Simulation summary

HSE06 run on alpha-aluminum oxide, chlorine at the oxygen position complexed with zirconium at the aluminum position, charge 0, spin 1, about C1 symmetry, nucleus: O with 3 Al at 1.78 to 1.92 Å and 1 Zr at 2.11 Å, 2.11 Å from the atom with the most spin (remark: the ground state is unsure; the sign means little, as η is near 1) finished: nuclear quadrupole coupling constant of ¹⁷O = 2.22 MHz, nuclear quadrupole coupling asymmetry η = 0.94